Calculated properties

According to r²SCAN on r²SCAN+rVV10 geometries, one HCl molecule in low-density amorphous SiO2 (guest in the most stable position of one cell, its centre 3.28 Å from the nearest atom of the empty glass, nearest guest–host pair H–O at 2.03 Å) (remark: not checked against measurements; the glass is a bond-switching model) has an insertion energy (from the gas phase, negative when bound) of -0.21 eV.
At the optB86b-vdW on r²SCAN geometries level, Cu on Ru's site in RuTi [Pm-3m] (rich limits set by the pure elements or spontaneous vacancies, ignoring other compounds) (remark: not checked against measurements) shows a solution energy of Cu under Ru-rich conditions, relative to bulk Cu of 1.59 eV and a solution energy of Cu under Ti-rich conditions, relative to bulk Cu of 0.06 eV.
According to DD-PBE0 on r²SCAN geometries, La_i in amorphous Si3N4 (q = +1, E_F = E_g/2 above the VBM, average of the lowest-energy sites of all cells) (remark: not checked against measurements; a learned potential made the glass; the guest binds to a flaw of the glass in some cells) has a solution energy with a gas-phase La atom as reference of -6.14 eV.
According to RPBE on rescaled r²SCAN geometries, the bound Cl–vacancy pair, with the vacancy on the Pt site, in cubic intermetallic PtAl2 [Fm-3m] (Cl coordinated by 8 Al, vacancy formation energy included, Cl from HCl releasing H2, removed Pt referenced to elemental Pt) (remark: not checked against measurements) has a heat of solution without zero-point correction of 3.19 eV and a solution energy E_sol with r²SCAN ZPE of 3.16 eV.
According to optB86b-vdW on r²SCAN geometries, a nickel dopant on a nitrogen site in trigonal tantalum nitride Ta2N [P-31m] (lowest-energy inequivalent site, rich limits bounded by the elemental phases or spontaneous vacancy formation, competing compounds not considered) (remark: not checked against measurements) has a solution energy of Ni under Ta-rich conditions, relative to bulk Ni of 2.41 eV and a solution energy of Ni under N-rich conditions, relative to bulk Ni of 5.50 eV.
At the RPBE on rescaled r²SCAN geometries level, the carbon interstitial in cubic ruthenium silicide RuSi [Pm-3m] (ground-state configuration, C adjacent to 2 Si and 4 Ru, for CH4 reacting to give dissolved C and free H2) (remark: not checked against measurements) shows a heat of solution without zero-point correction of 4.72 eV and a solution energy E_sol with r²SCAN ZPE of 4.20 eV.
According to r2SCAN, Ru_i in amorphous TaC (atom relaxed after insertion at the largest voids, unweighted mean over sites) (remark: not checked against measurements; a learned potential made the glass; the glass settled further at some sites) has a formation energy with μ_Ru = E(bulk Ru) of -0.21 eV.
According to optB86b-vdW on r²SCAN geometries, a tungsten dopant on a titanium site in hexagonal titanium silicide Ti5Si3 [P63/mcm] (lowest-energy inequivalent site) (remark: not checked against measurements) has a solution energy of W relative to bulk W and bulk Ti of 0.54 eV.
According to r2SCAN, an extra Na atom in amorphous SiO2 with one OH group to six Si (charge +1, Fermi level at mid-gap, mean over cells' lowest sites) (remark: not checked against measurements; the glass is a bond-switching model) has a formation energy with μ_Na = E(bulk Na) of -2.19 eV and a solution energy with a gas-phase Na atom as reference of -3.27 eV.
According to RPBE on r²SCAN geometries, a copper dopant on a vanadium site in hexagonal vanadium aluminum carbide V2AlC [P63/mmc] (remark: not checked against measurements) has a solution energy of Cu relative to bulk Cu and bulk V of 2.47 eV.
According to PBEsol on r²SCAN geometries, Cu_i in amorphous As2Se3 (q = +1, E_F = E_g/2 above the VBM, average of the lowest-energy sites of all cells) (remark: not checked against measurements; a learned potential made the glass; the guest binds to a flaw of the glass in some cells) has a formation energy with μ_Cu = E(bulk Cu) of -0.14 eV and a solution energy with a gas-phase Cu atom as reference of -4.22 eV.
At the PBEsol on r²SCAN geometries level, an extra Ru atom in amorphous Si3N4 (charge +2, Fermi level at mid-gap, mean over cells' lowest sites) (remark: not checked against measurements; a learned potential made the glass; the guest binds to a flaw of the glass in some cells) shows a formation energy with μ_Ru = E(bulk Ru) of 3.73 eV and a solution energy with a gas-phase Ru atom as reference of -4.04 eV.
According to rev-vdW-DF2 on r²SCAN+rVV10 geometries, one CO molecule in amorphous SiO2 (OH/Si = 1/6, modeled as Si36O75H6) (guest in the most stable position of one cell, its centre 3.27 Å from the nearest atom of the empty glass, nearest guest–host pair C–O at 3.13 Å) (remark: not checked against measurements; the glass is a bond-switching model) has an insertion energy (from the gas phase, negative when bound) of -0.32 eV.
According to RPBE on r²SCAN geometries, a copper dopant on a titanium site in hexagonal titanium aluminum nitride Ti2AlN [P63/mmc] (remark: not checked against measurements) has a solution energy of Cu relative to bulk Cu and bulk Ti of 2.74 eV.
According to HSE06 on r²SCAN geometries, Cu_i in amorphous LaAlO3 (q = +2, E_F = E_g/2 above the VBM, average of the lowest-energy sites of all cells) (remark: not checked against measurements; a learned potential made the glass) has a solution energy with a gas-phase Cu atom as reference of -1.72 eV.
At the optB86b-vdW on r²SCAN geometries level, Ti on Ir's site in Ir [Fm-3m] (remark: not checked against measurements) shows a heat of solution of Ti from bulk titanium of -2.84 eV.